r²SCAN on r²SCAN+rVV10 geometries run on pristine W(110), surface W atom (bonded to 10 W, and to 2 C of the adsorbate; 0.1 Å above the adsorbate-free surface's top heavy atom; one of 2 alike) beside the adsorbed product of the step CoCp2 → Co(C5H5)* + C5H5*, coverage = 0.88/nm2 (remark: the product may have lower forms) finished: W Bader charge (ground state) = 0.21 e, net Bader charge of the core-ionized tungsten atom, core-hole charge included = -0.38 e